the gas-phase dissociative ionization e⁻ + SiF(OMe)2 → SiF(OMe) + OCH3⁺ (rearranged) + 2 e⁻ was studied in ωB97M-V//ωB97X-D3(BJ) (remark: not checked against measurements), where its thermochemical reaction threshold ΔE(0 K) equals 9.75 eV.

Within ωB97M-V//ωB97X-D3(BJ), the gas-phase ion-pair formation e⁻ + HfCpH2 → HfCpH⁺ + H⁻ + e⁻ (remark: not checked against measurements) is found to have a thermochemical reaction threshold ΔE(0 K) of 8.58 eV.

the gas-phase dissociative electron attachment e⁻ + ZnHCl → ZnH⁻ + Cl was studied in ωB97M-V//ωB97X-D3(BJ) (remark: not checked against measurements), where its thermochemical reaction threshold ΔE(0 K) equals 3.82 eV.

the gas-phase ion-pair formation e⁻ + In(SiH3) → In⁺ + SiH3⁻ + e⁻ was studied in ωB97M-V//ωB97X-D3(BJ) (remark: not checked against measurements), where its thermochemical reaction threshold ΔE(0 K) equals 6.38 eV.

the gas-phase dissociative electron attachment e⁻ + ZrCl2(NH2)2 → ZrCl(NH2)2⁻ + Cl was studied in B2GP-PLYP-D3(BJ)//ωB97X-D3(BJ) (remark: not checked against measurements), where its thermochemical reaction threshold ΔE(0 K) equals 4.60 eV.

the polar dissociation of an isolated PF2Br molecule to PFBr⁺ and F⁻ by electron impact was studied in PBE0-D3(BJ)//ωB97X-D3(BJ) (remark: not checked against measurements), where its thermochemical reaction threshold ΔE(0 K) equals 10.56 eV.

the gas-phase dissociative ionization e⁻ + BMe(NH2)2 → B(NH2)2⁺ + CH3 + 2 e⁻ was studied in CCSD(T)//ωB97X-D3(BJ) (remark: not checked against measurements), where its thermochemical reaction threshold ΔE(0 K) equals 10.28 eV.

the gas-phase ion-pair formation e⁻ + SnH(vinyl) → SnH⁺ + C2H3⁻ + e⁻ was studied in CCSD(T)//ωB97X-D3(BJ) (remark: not checked against measurements), where its thermochemical reaction threshold ΔE(0 K) equals 9.37 eV.

the gas-phase dissociative electron attachment e⁻ + i-C3F7OCH3 → CF3CF(O)CF3⁻ + CH3 (parent molecule: heptafluoroisopropyl methyl ether) was studied in B2GP-PLYP-D3(BJ)//ωB97X-D3(BJ) (remark: not checked against measurements), where its thermochemical reaction threshold ΔE(0 K) equals -0.68 eV.

Within PBE0-D3(BJ)//ωB97X-D3(BJ), electron-impact ion-pair formation from gas-phase RuCl(CO) producing RuCl⁻ and CO⁺ (remark: not checked against measurements; a ground state's spin is unsure) is found to have a thermochemical reaction threshold ΔE(0 K) of 14.67 eV.

the gas-phase ion-pair formation e⁻ + CF3COOH → CF2C(O)OH⁺ + F⁻ + e⁻ (parent molecule: trifluoroacetic acid) was studied in PBE0-D3(BJ)//ωB97X-D3(BJ) (remark: not checked against measurements), where its thermochemical reaction threshold ΔE(0 K) equals 10.62 eV.

Within CCSD(T)//ωB97X-D3(BJ), gas-phase negative ion formation via e⁻ + AlH2I → AlH2 + I⁻ (remark: not checked against measurements) is found to have a thermochemical reaction threshold ΔE(0 K) of 0.65 eV.

Within CCSD(T)//ωB97X-D3(BJ), dissociative electron capture by gaseous AlCl3(AsH3) to form the AlCl3⁻ anion and neutral AsH3 (remark: not checked against measurements) is found to have a thermochemical reaction threshold ΔE(0 K) of -0.72 eV.

the gas-phase dissociative ionization e⁻ + Y(NH2)2 → Y(NH2)⁺ + NH2 + 2 e⁻ was studied in ωB97M-V//ωB97X-D3(BJ) (remark: not checked against measurements), where its thermochemical reaction threshold ΔE(0 K) equals 9.66 eV.

Within B2GP-PLYP-D3(BJ)//ωB97X-D3(BJ), dissociative electron capture by gaseous HfFCl2 to give HfFCl⁻ and atomic chlorine (remark: not checked against measurements) is found to have a thermochemical reaction threshold ΔE(0 K) of 4.05 eV.

dissociative electron capture by ScS to give Sc + S⁻ in the gas phase was studied in B2GP-PLYP-D3(BJ)//ωB97X-D3(BJ) (remark: not checked against measurements), where its thermochemical reaction threshold ΔE(0 K) equals 2.84 eV.

Within ωB97M-V//ωB97X-D3(BJ), the gas-phase dissociative electron attachment e⁻ + MeCHO → CH3CO + H⁻ (parent molecule: acetaldehyde) (remark: not checked against measurements) is found to have a thermochemical reaction threshold ΔE(0 K) of 3.00 eV.

the gas-phase dissociative ionization e⁻ + GeF2Cl2 → GeFCl2⁺ + F + 2 e⁻ was studied in PBE0-D3(BJ)//ωB97X-D3(BJ) (remark: not checked against measurements), where its thermochemical reaction threshold ΔE(0 K) equals 13.90 eV.

Within PBE0-D3(BJ)//ωB97X-D3(BJ), the polar dissociation of an isolated C2F5CH2OH molecule to CF3CF2CHOH⁺ and H⁻ by electron impact (parent molecule: 2,2,3,3,3-pentafluoro-1-propanol) (remark: not checked against measurements) is found to have a thermochemical reaction threshold ΔE(0 K) of 11.49 eV.

the gas-phase dissociative electron attachment e⁻ + CH2C≡CH → C2H + CH2⁻ (parent molecule: propargyl radical) was studied in B2GP-PLYP-D3(BJ)//ωB97X-D3(BJ) (remark: not checked against measurements), where its thermochemical reaction threshold ΔE(0 K) equals 5.78 eV.

the gas-phase ion-pair formation e⁻ + SiMe2(CF3) → SiMe(CF3)⁻ + CH3⁺ + e⁻ was studied in PBE0-D3(BJ)//ωB97X-D3(BJ) (remark: not checked against measurements), where its thermochemical reaction threshold ΔE(0 K) equals 11.39 eV.

dissociative electron capture by gaseous SiH2(CO) to form the SiH2⁻ anion and neutral CO was studied in CCSD(T)//ωB97X-D3(BJ) (remark: not checked against measurements), where its thermochemical reaction threshold ΔE(0 K) equals -0.14 eV.

Within r2SCAN-D4//ωB97X-D3(BJ), the gas-phase electron-impact dissociative ionization e + Te(SiH3)Cl → TeCl⁺ + SiH3 + 2e (remark: not checked against measurements) is found to have a thermochemical reaction threshold ΔE(0 K) of 11.16 eV.

the gas-phase dissociative electron attachment e⁻ + Mo(NtBu)(OH) → Mo(NtBu)⁻ + OH was studied in B2GP-PLYP-D3(BJ)//ωB97X-D3(BJ) (remark: not checked against measurements; spin-contaminated), where its thermochemical reaction threshold ΔE(0 K) equals 4.50 eV.

the gas-phase dissociative electron attachment e⁻ + BeMe → Be + CH3⁻ was studied in PBE0-D3(BJ)//ωB97X-D3(BJ) (remark: not checked against measurements), where its thermochemical reaction threshold ΔE(0 K) equals 2.45 eV.

the gas-phase dissociative electron attachment e⁻ + ReO(NMe2) → Re(NMe2) + O⁻ was studied in PBE0-D3(BJ)//ωB97X-D3(BJ) (remark: not checked against measurements), where its thermochemical reaction threshold ΔE(0 K) equals 5.52 eV.

Within B2GP-PLYP-D3(BJ)//ωB97X-D3(BJ), the gas-phase ion-pair formation e⁻ + GeH2(NHMe2) → GeH2⁻ + HNMe2⁺ + e⁻ (remark: not checked against measurements) is found to have a thermochemical reaction threshold ΔE(0 K) of 8.39 eV.

the gas-phase dissociative electron attachment e⁻ + Cu(acac)(NCMe) → Cu(NCMe) + acac⁻ (NCMe: acetonitrile, acac: acetylacetonato) was studied in B2GP-PLYP-D3(BJ)//ωB97X-D3(BJ) (remark: not checked against measurements), where its thermochemical reaction threshold ΔE(0 K) equals 1.56 eV.

dissociative electron capture by gaseous SiCl2(CO) to form the SiCl2⁻ anion and neutral CO was studied in CCSD(T)//ωB97X-D3(BJ) (remark: not checked against measurements), where its thermochemical reaction threshold ΔE(0 K) equals -1.14 eV.

the gas-phase DI channel e⁻ + TiHF2 → 2e⁻ + TiHF⁺ + F was studied in CCSD(T)//ωB97X-D3(BJ) (remark: not checked against measurements), where its thermochemical reaction threshold ΔE(0 K) equals 14.16 eV.

Within B2GP-PLYP-D3(BJ)//ωB97X-D3(BJ), the gas-phase dissociative ionization e⁻ + Ni(iPr-amd) → Ni⁺ + iPr-amd + 2 e⁻ (iPr-amd: N,N'-diisopropylacetamidinato) (remark: not checked against measurements) is found to have a thermochemical reaction threshold ΔE(0 K) of 11.09 eV.

the gas-phase ion-pair formation e⁻ + ZnMe(NEt2) → ZnMe⁻ + NEt2⁺ (rearranged) + e⁻ was studied in r2SCAN-D4//ωB97X-D3(BJ) (remark: not checked against measurements), where its thermochemical reaction threshold ΔE(0 K) equals 7.41 eV.